Computed values

ωB97X-D3(BJ) run on an intermediate of the gas-phase ligand exchange HfI4 + AlH(CH3)2 → HfHI3 + Al(CH3)2I, singlet, with both the old and the new bonds finished: Hf-I bond length (bond that breaks during the reaction) = 2.78 Å, MBO(Hf–I) for the bond broken during the reaction = 0.83, Al-H bond length (bond that breaks during the reaction) = 1.67 Å, MBO(Al–H) for the bond broken during the reaction = 0.45, Hf–H separation for the bond created by the reaction = 1.98 Å, Mayer bond order for the hafnium–hydrogen bond established in the course of the reaction = 0.45
ωB97X-D3(BJ) run on gas-phase reaction HfI4 + cyclo[OSiH2OSiH2OSiH2] → Hf(OSiH2OSiH2OSiH2I)I3, second reactant: a molecular model of a siloxane ring of three Si; surface modeled: silica (remark: the new group bends back onto the metal, which a surface may not allow; the bond is only partly broken in the product) finished: d(Hf–I) of the broken bond in the product = 3.12 Å, Mayer bond order (MBO) of the cleaved Hf–I bond in the product = 0.34, Hf-O distance in the product (new bond) = 1.91 Å, MBO(Hf–O) for the new bond in the product = 1.09, Si-I distance in the product (new bond) = 2.46 Å, MBO(Si–I) for the new bond in the product = 1.00
ωB97X-D3(BJ) run on pre-reactive complex for the protonolysis reaction HfI4 + CH3OH → Hf(CH3O)I3 + HI in the gas phase, total electron spin 0 finished: Hf-I bond length (bond that breaks during the reaction) = 2.71 Å, MBO(Hf–I) for the bond broken during the reaction = 1.03, H-O bond length (bond that breaks during the reaction) = 0.97 Å, MBO(H–O) for the bond broken during the reaction = 0.92, Hf–O separation for the bond created by the reaction = 2.29 Å, Mayer bond order for the hafnium–oxygen bond established in the course of the reaction = 0.35
ωB97X-D3(BJ) run on transition state for the gas-phase reaction of HfI4 with Si(OCH3)(OSiH3)3 to give Hf(OSi(OSiH3)3)I3 and CH3I, singlet path; second reactant: a molecular model of a methoxy group; surface modeled: silica (remark: another of the model's groups binds in the highest saddle, which may lie too low) finished: Hf-I distance (breaking bond) = 2.87 Å, MBO(Hf–I) for the breaking bond = 0.71, C-O distance (breaking bond) = 2.20 Å, MBO(C–O) for the breaking bond = 0.21, r_Hf–O (forming bond) = 2.09 Å, Mayer bond order of the incipient Hf···O bond = 0.65